HfZrSnS₆, Bi substitutional on Sn (BiSn) in a sheet, on 1 of 4 sublattice sites
functional: HSE06
work function Φ: 7.0 eV

La2IrPd in Amm2, (010) surface, 5.9 Å film
functional: mBEEF
work function Φ: 3.2 eV

Sn₅BiSe₆(0 1 0) slab in C2/m, 12.4 Å slab
functional: r2SCAN+SOC
work function Φ: 3.9 eV

WRu₄Al₃(1 0 0) slab in I4/mmm, 8.5 Å slab
functional: r2SCAN
work function Φ: 4.9 eV

Ti₂AgAl₃(0 1 0) slab in Cmmm, 6.2 Å slab
functional: r2SCAN
work function Φ: 4.3 eV

Ce₂Ni₂Sn(0 1 0) slab in Immm, 8.6 Å slab
functional: PBEsol
work function Φ: 4.0 eV

VPt₃, (001)-oriented slab, ~9 Å thick ({0001} of the parent hexagonal lattice), outermost Pt replaced by Rh
functional: HSE06
work function Φ: 5.1 eV

BaLaAu₄(1 0 0) slab in I4̄m2, 8.4 Å slab
functional: HSE06
work function Φ: 3.0 eV

MnFeGe(0 1 0) slab in Pmmn, 5.7 Å slab
functional: HSE06
work function Φ: 4.4 eV

WPtCu(1 0 0) slab in P4/nmm, 6.9 Å slab
functional: LDA
work function Φ: 5.0 eV

La₂Pt₃PdSn₂(112̄0) slab in P3m1, 11.5 Å slab
functional: AM05
work function Φ: 3.4 eV

SrCaPtAu, (110)-oriented slab, thickness t ≈ 8 Å
functional: PBEsol
remark: doubtful: the k-mesh, or the interpolation on it, may be too coarse
work function Φ: 2.9 eV

Pt5Al in C2/m, (100) surface, 11.5 Å film
functional: r2SCAN+SOC
work function Φ: 5.3 eV

VRh₃Ga₂(1 1 0) slab in P4/mmm, 6.0 Å slab
functional: PBEsol
work function Φ: 4.7 eV

Ti₆AuGa₅(0 0 1) slab in Immm, 5.9 Å slab
functional: PBEsol
work function Φ: 4.1 eV

HfBiTe in R3̄m, atomically thin sheet, 1 ML
functional: rev-vdW-DF2
remark: doubtful
work function Φ: 4.8 eV